crystal; space group; case; method; calculated band gap E_g [eV]; experiment
YCuSnSe2S; #9; (100)-plane biaxial strain: -1.2%; GW (G0W0 from r²SCAN); 1.81; -
Y3As2Bi; #164; (0001)-plane biaxial strain: +0.8%; HSE06; 0.00; -
LaSc5O9; #8; -; HSE06; 4.77; -
RbRhTe2; R-3m; -; HSE06; 1.05; -
NaSbSe2; #166; -; v2-sregTM; 0.85; NaSbSe2 (Fm-3m): band gap 1.3 eV (298 K, approximate)
ordered ZnGePSb0.5As0.5; #1; -; HSE06; 1.21; -
CaB2SnO6; R-3c; -; HSE06; 5.87; -
ordered AlP0.75As0.25; #160; -; RS-DDH; 2.11; -
Mg4Te5O3; #146; -; HSE06; 0.79; -
CoPtAl5; #8; at the lattice parameters of CoNiAl5; HSE06; 0.00; -
ordered Sc0.5In0.25Ga0.25N; #6; at the lattice parameters of Sc2InAlN4; SOGGA; 1.48; -
Ca6ZrSe8; #225; (001)-plane biaxial strain: -2.25%; DD-r²SCANH; 3.04; -
ordered La2Te1.5Se0.5S; #6; -; r²SCAN+D3(BJ); 1.43; -
Ca3PbS4; #123; at 2 gigapascals; r2SCAN; 1.40; -
CaMgGe; #129; -; AM05; 0.00; -
Cs2Pd2CoS4; #69; -; HSE06; 1.91; -